Simulation summary

crystal & symmetry & system & functional & remark & formation energy ΔE$_{f}$ with the Fermi level at the center of the bandgap [eV] \\
\hline
kyawthuite (bismuth antimonate) & - & point defect H$_{i}$, defect formation energy minimized over growth conditions & r²SCAN with HSE06 band edges & - & -0.03 \\
YSbS$_{3}$ & No. 11 & point defect N$_{S}$, Wyck. 2e, frac. coords 0.46 0.25 0.33, defect's lowest-energy growth limit & r²SCAN+rVV10 with HSE06 band edges & - & 2.39 \\
α-gallium germanium telluride & - & point defect V$_{Ga}$, defect formation energy minimized over growth conditions & r²SCAN+rVV10 with HSE06 band edges & further charges may be stable & 0.99 \\
tungsten oxytetrabromide & No. 79 & point defect S$_{Br}$, in equilibrium with the host's decomposition products & r²SCAN+rVV10 with HSE06 band edges & further charges may be stable & 1.69 \\
LiC$_{2}$O$_{2}$ & No. 12 & point defect H$_{i}$, defect formation energy minimized over growth conditions & r²SCAN with HSE06 band edges & - & 1.83 \\
Ga7AlP8 & F-43m & P on Ga's site, site 4a at 0 0 0, in the growth that favours it most & r²SCAN with HSE06 band edges & - & 1.79 \\
corundum-type gallium oxide & - & point defect O$_{i}$, defect formation energy minimized over growth conditions & r²SCAN with HSE06 band edges & - & 4.28 \\
Ta$_{3}$Bi$_{7}$O$_{18}$ & No. 1 & point defect Sn$_{Bi}$, 1a site, fractional coordinates 0.9, 0.7, 0.41, growth limit where the defect forms most readily & r²SCAN with HSE06 band edges & - & 1.55 \\
palladium diphosphide & No. 15 & point defect C$_{P}$, defect formation energy minimized over growth conditions & r²SCAN with HSE06 band edges & - & 2.58 \\
InCdAgS$_{3}$ & No. 8 & point defect In$_{Cd}$, defect formation energy minimized over growth conditions & r²SCAN+rVV10 with HSE06 band edges & - & 0.23 \\
LiBO2 & I-42d & F on O's site, in the growth that favours it most & r²SCAN with HSE06 band edges & further charges may be stable & 1.70 \\
ordered Mg$_{0.25}$Hg$_{0.75}$S & No. 215 & point defect S$_{Hg}$, defect formation energy minimized over growth conditions & r²SCAN+rVV10 with HSE06 band edges & - & 1.76 \\
silver carbonate & No. 11 & point defect V$_{O}$, 4f (0.29, 0.63, 0.41), μ$_{i}$ fixed by equilibrium with the decomposition products & r²SCAN with HSE06 band edges & further charges may be stable & 2.32 \\
InZn$_{2}$AgTe$_{4}$ & No. 121 & point defect N$_{Te}$, defect formation energy minimized over growth conditions & r²SCAN+rVV10 with HSE06 band edges & - & 2.74 \\
MgZnTe2 & I-42d & Zn on Te's site, in the growth that favours it most & r²SCAN+rVV10 with HSE06 band edges & - & 2.90 \\
AgBaSb & No. 194 & point defect La$_{Ba}$, defect formation energy minimized over growth conditions & r²SCAN+rVV10 with HSE06 band edges & - & 0.73 \\
Bi4Cu4S9 & Pnma & F on S's site, site 4c at 0.03 0.25 0.88, in the growth that favours it most & r²SCAN with HSE06 band edges & - & 0.61 \\
Nb$_{2}$Se$_{9}$ & No. 2 & point defect Cl$_{Se}$, Wyckoff position 2i (0.23, 0.43, 0.09), at the chemical potential limit that most favours the defect & r²SCAN+rVV10 with HSE06 band edges & further charges may be stable & 0.21 \\
alpha-cuprous aluminum tetrachloride & - & point defect Cu$_{i}$, defect formation energy minimized over growth conditions & r²SCAN with HSE06 band edges & - & 2.03 \\
ordered Mg$_{0.5}$Zn$_{0.5}$Se & No. 33 & point defect H$_{i}$, defect formation energy minimized over growth conditions & r²SCAN+rVV10 with HSE06 band edges & - & 2.06 \\
Be$_{2}$MgTe$_{3}$ & No. 9 & point defect V$_{Mg}$, defect formation energy minimized over growth conditions & r²SCAN+rVV10 with HSE06 band edges & further charges may be stable & 0.67 \\
gallium selenide & No. 12 & point defect S$_{Se}$, Wyckoff position 4i (0.34, 0, 0.32), at the chemical potential limit that most favours the defect & r²SCAN+rVV10 with HSE06 band edges & - & 0.09 \\
Zn8Se7S & F-43m & F on S's site, in the growth that favours it most & r²SCAN with HSE06 band edges & - & 0.99 \\
kesterite-type copper magnesium tin selenide & - & point defect V$_{Cu}$, Wyckoff position 2c at (0, 0.5, 0.25), growth conditions giving the defect its lowest formation energy & r²SCAN with HSE06 band edges & - & 0.43 \\